First-principles data

PaYGe2O8 in I-4m2, tetragonal / r2SCAN meta-GGA / Bader partial charge averaged over Y sites 2.32 e / Bader partial charge averaged over Pa sites 3.12 e / Bader partial charge averaged over Ge sites 2.47 e / Bader partial charge averaged over O sites -1.30 e
Ir2Rh4W in C2/m, monoclinic / r2SCAN meta-GGA / Bader partial charge averaged over W sites 1.25 e / Bader partial charge averaged over Rh sites -0.10 e / Bader partial charge averaged over Ir sites -0.43 e
lanthanum manganite in P63/mmc, hexagonal / r²SCAN+U / Bader partial charge averaged over La sites 2.17 e / Bader partial charge averaged over Mn sites 1.75 e / Bader partial charge averaged over O sites -1.31 e
ZrHfSrRaO6 in P21/m, monoclinic / r2SCAN meta-GGA / Bader partial charge averaged over Ra sites 1.59 e / Bader partial charge averaged over Sr sites 1.64 e / Bader partial charge averaged over Hf sites 2.68 e / Bader partial charge averaged over Zr sites 2.65 e / Bader partial charge averaged over O sites -1.43 e
AgMgSc in P-62m, hexagonal / r2SCAN meta-GGA / Bader partial charge averaged over Sc sites 1.46 e / Bader partial charge averaged over Mg sites 1.35 e / Bader partial charge averaged over Ag sites -2.81 e
Al13Ba7 in P-3m1, trigonal / r2SCAN meta-GGA / Bader partial charge averaged over Ba sites 1.03 e / Bader partial charge averaged over Al sites -0.56 e
Hf5NbIn2 in I4/mmm / r2SCAN meta-GGA / Bader partial charge averaged over Hf sites 0.46 e / Bader partial charge averaged over Nb sites -0.56 e / Bader partial charge averaged over In sites -0.87 e
WTl3Br6 in P21/c, monoclinic / r²SCAN+U+rVV10 / Bader partial charge averaged over Tl sites 0.70 e / Bader partial charge averaged over W sites 1.58 e / Bader partial charge averaged over Br sites -0.61 e
SiSeS in Cmmm, orthorhombic / r²SCAN+rVV10 / Bader partial charge averaged over Si sites 2.46 e / Bader partial charge averaged over Se sites -1.11 e / Bader partial charge averaged over S sites -1.35 e
In2Ba3 in C2/c, monoclinic / r2SCAN meta-GGA / Bader partial charge averaged over Ba sites 1.03 e / Bader partial charge averaged over In sites -1.55 e
Al4Cu2LaSi in Pmm2, orthorhombic / r2SCAN meta-GGA / Bader partial charge averaged over La sites 1.37 e / Bader partial charge averaged over Cu sites -1.64 e / Bader partial charge averaged over Al sites 0.60 e / Bader partial charge averaged over Si sites -0.50 e
Al4Na3KGe4O16 in P21, monoclinic / r2SCAN meta-GGA / Bader partial charge averaged over K sites 0.88 e / Bader partial charge averaged over Na sites 0.90 e / Bader partial charge averaged over Al sites 2.57 e / Bader partial charge averaged over Ge sites 2.51 e / Bader partial charge averaged over O sites -1.49 e